DFT results

| Compound | Space group | Case | Theory | Remark | Result | experimental value |
|---|---|---|---|---|---|---|
| GaAl3N4 | Pm | neutral Ga-on-Al antisite (site 1 of 3), 32-atom cell, from the pure elements | PET-OMat-S (machine-learned potential) | - | energy of formation 1.9 eV | - |
| (110) orthorhombic SnHfS4 surface | Imma, #74 | film 7.7 angstroms in thickness | DFT-PBE | doubtful: it includes the strain energy of another functional's geometry | surface formation energy 0.4 J/m^2 | - |
| trigonal ZnCdMgS3 | P3m1, #156 | neutral H interstitial, 24-atom supercell, elemental reference states | DFT-PBEsol | - | energy of formation 1.9 eV | - |
| (110) tetragonal MoWN surface | I41md, #109 | film 4.5 angstroms in thickness | DFT-PBE | - | work function φ 4.2 eV | - |
| Pt2GeSi | - | (100) thin film, thickness: approx. 7 Å, indexing: ordered cell, substitution: Pd for outermost Ge | DFT (LDA) | - | work function φ 5.2 eV | - |
| rhombohedral Ge3Si3N8 | R-3m, #166 | substitutional Ga impurity at the Ge site (6-fold site), 1/6 substitution | DFT-PBEsol | - | net μ_spin per cell 0.998 Bohr magnetons; maximum atom-resolved spin moment 0.086 Bohr magnetons | - |
| (010) orthorhombic Nb2SC surface | Imm2, #44 | film 7.9 angstroms in thickness | BLYP | - | DOS within ~0.2 eV of E_F 0.693 states/eV per atom | - |
| Cu3Al2 | - | (001) film, about 8 Å thick ({210} on the underlying cubic axes) | DFT-r2SCAN | - | DOS within ~0.2 eV of E_F 0.319 states/eV per atom | - |
| (11-20) rhombohedral TaGe2Sb surface | R3m, #160 | film 3.7 angstroms in thickness | DFT-PBEsol | - | EA 4.4 eV | - |
| (11-20) trigonal Si3C2Ge surface | P3m1, #156 | film 4.9 angstroms in thickness | MACE-MPA-0 (machine-learned potential) | - | surface formation energy 0.9 J/m^2 | - |
| (110) γ-titanium monoaluminide surface | P4/mmm, #123 | film 16.0 angstroms in thickness | DFT-r2SCAN | - | DOS within ~0.2 eV of E_F 0.899 states/eV per atom | - |
| Fe2P | P-62m | neutral P vacancy (site 1 of 2), 27-atom cell | DFT-PBEsol | doubtful | DOS within ~0.4 eV of E_F 0.914 states/eV per atom; spin polarization near E_F -30.37 % | - |
| HgZnSeTe | R3m | neutral Se-on-Hg antisite, 28-atom cell | PBE0 | - | net μ_spin per cell 2 Bohr magnetons; maximum atom-resolved spin moment 0.265 Bohr magnetons | - |
| (0001) phenacite-type trigermanium tetranitride surface | - | film 6.2 angstroms in thickness | DFT-PBE | - | average nearest-neighbor distance 1.811 Å; slab thickness d between the centres of the outermost atoms 5.330 Å; separation of the closest pair of atoms 1.761 Å | - |
| orthorhombic SnGeN2 | Ima2, #46 | - | DFT-r2SCAN | - | cell volume per atom 14 Å3/atom | - |
| cubic Li3Na5O4 | P-43m, #215 | - | PBEsol+D3(BJ) | doubtful: the cell and its end members may not have kept one structure | energy of mixing ΔE_mix (reference states: Li2O and Na2O, both in space group Fm-3m) 108.8 meV/atom | - |
| (11-20) trigonal PtNa2C2 surface | P-3m1, #164 | film 9.1 angstroms in thickness | SCAN | - | calculated band-gap energy 0.3 eV | - |
| (111) bcc elemental iron surface | Im-3m, #229 | film 5.6 angstroms in thickness | MACE-MPA-0 (machine-learned potential) | - | surface formation energy 2.7 J/m^2 | Fe (δ, Im-3m): mean surface energy 1.91 J/m² (at melting point, in argon, zero creep) |
| trigonal silicon dicarbide (SiC2) | P-3m1, #164 | (10-11) surface plane, film 11.9 angstroms in thickness | DFT-PBEsol | - | surface formation energy 2.1 J/m^2 | - |
| (010) monoclinic SnGe2N4 surface | P21/m, #11 | film 8.0 angstroms in thickness | DFT-r2SCAN | - | EA 5.5 eV | - |
| rhombohedral AlGaSe3 | R32, #155 | - | MACE-MPA-0 (machine-learned potential) | - | single-crystal elastic constant C44 17.07 GPa; Poisson's ratio (Voigt–Reuss–Hill average) 0.345; polycrystalline longitudinal sound velocity 4.354 km s⁻¹; polycrystalline shear wave velocity 2.118 km s⁻¹; Debye temperature from elastic constants 254.6 K | - |
| monoclinic hafnium titanate (HfTiO4) | C2/m, #12 | (100) surface plane, film 12.1 angstroms in thickness | DFT-PBEsol | - | average nearest-neighbor distance 1.907 Å; slab thickness d between the centres of the outermost atoms 10.53 Å; separation of the closest pair of atoms 1.802 Å | - |
| MoW2S6 | - | neutral Mo on the W site (site 1 of 2) in a sheet, 27-atom supercell | DFT-PBE | - | calculated largest energy gap near the Fermi level 1.664 eV; calculated E_gap (HOMO-LUMO) 1.664 eV | - |
| MgZn2Se3 | P3m1 | neutral Mg interstitial, 24-atom cell, from the pure elements | DFT-r2SCAN | - | energy of formation 1.9 eV | - |
| hexagonal rhenium diboride | P63/mmc, #194 | substitutional Se impurity at the B site, 1/16 substitution | DFT-PBEsol | doubtful: it includes the strain energy of another functional's geometry | substitution energy E_sub 4.9 eV | - |
| (001) tetragonal KO4Br surface | I41/a, #88 | film 13.0 angstroms in thickness | SevenNet-l3i5 (machine-learned potential) | - | surface formation energy 0.1 J/m^2 | - |
| Al4As3Sb | R3m | neutral Al vacancy (site 3 of 4), 32-atom cell | DFT-r2SCAN | - | net μ_spin per cell 1.074 Bohr magnetons; maximum atom-resolved spin moment 0.233 Bohr magnetons | - |
| rhombohedral AlBSb2 | R3m, #160 | neutral Al vacancy defect, 28-atom supercell | DFT-r2SCAN | - | DOS within ~0.4 eV of E_F 0.189 states/eV per atom | - |
| trigonal Al4In4ScY3N12 | P3m1, #156 | - | DFT-PBEsol | - | CBM effective mass 0.49 m0 | - |
| Hf2S2TeSe | - | ultrathin sheet | MACE-MPA-0+D3(BJ) (machine-learned potential) | - | enthalpy of mixing from the two-dimensional end members HfSSe and HfSTe of the same structure type 2.211 meV/atom | - |
| trigonal HfRbCsF6 | P3m1, #156 | - | DFT-r2SCAN | doubtful: it includes the strain energy of another functional's geometry | E_f -3.7 eV/atom | - |
| orthorhombic NiPdGeSi | Pmn21, #31 | - | DFT-r2SCAN | - | DOS within ~0.2 eV of E_F 0.259 states/eV per atom | - |